PtN2 (Pa-3) by HSE => calculated maximum gap around the Fermi energy 2.634 eV, calculated HOMO-LUMO energy gap ΔE_HL 2.634 eV
tetragonal Cs2MgMnCl6 (I4/mmm), point defect Br_Cl, 1 in every 18 substituted by r²SCAN => calculated maximum gap around the Fermi energy 3.618 eV, calculated HOMO-LUMO energy gap ΔE_HL 3.618 eV
cubic MgRuIrSn (F-43m) by SCAN+rVV10 => average DOS within approximately ±0.4 eV of the Fermi level 0.434 states/eV per atom
zinc-blende tin monocarbide, point defect Va_C^×, 32-atom host supercell, C-rich regime by GGA-PBEsol => energy of formation 1.0 eV
tetragonal Ag2CuSn (P4/mmm) by GGA-PBEsol => average DOS within approximately ±0.4 eV of the Fermi level 0.291 states/eV per atom
Ta2Fe3Co, slab cut parallel to the (10-10) plane, ca. 12 Å thick, in the ordered crystal's own setting, outermost Fe sites occupied by Mn by vdW-DF2 => E_vac − E_F 4.6 eV
hexagonal Hf3Ti2Sb3 (P6_3/mcm), point defect Hf_Ti^×, simulation box of 32 atoms by rev-vdW-DF2 => average DOS within approximately ±0.4 eV of the Fermi level 0.825 states/eV per atom
ZnSe (R3m), Al substituting for Zn (site 1 of 3), 1 in 12 by OFR2 (remark: doubtful: it includes the strain energy of another functional's geometry) => ΔE_sub 1.2 eV
AgPSe (Pnma) by GGA-PBEsol => heat of formation 0.0 eV per atom
Ni2GeS4 (Fd-3m) by HSE => average DOS within approximately ±0.4 eV of the Fermi level 0.566 states/eV per atom
In2Ga2S3Se3 (R3) by GGA-PBEsol => calculated HOMO-LUMO energy gap ΔE_HL 0.000 eV
trigonal TiMo3Se2Te6 (P3m1), point defect S_Te (site 1 of 6), 1 in every 18 substituted by rVV10 => ΔE_sub -1.1 eV